r2SCAN meta-GGA gives an O atom (neighbours Ga at 1.96 Å (which has 5 O), In at 2.07 Å (5 O), In at 2.08 Å (4 O); 3.39 Å from the defect) at an O vacancy (charge +1; the missing O was bonded to 2 In and 1 Ga; nearest metals In at 1.9 Å, In at 2.0 Å, Ga at 2.1 Å, Ga at 2.9 Å and In at 3.5 Å) in low-density non-crystalline InGaZnO$_4$ (mass density 5.24 g/cm³) (remark: not checked against measurements; a learned potential made the glass; this form is never the stable one in HSE06) an isotropic ¹⁷O hyperfine coupling of -63.4 MHz, a principal ¹⁷O hyperfine value (smallest in size) of -52.3 MHz, a principal ¹⁷O hyperfine value (middle in size) of -52.7 MHz and a principal ¹⁷O hyperfine value (largest in size) of -85.3 MHz.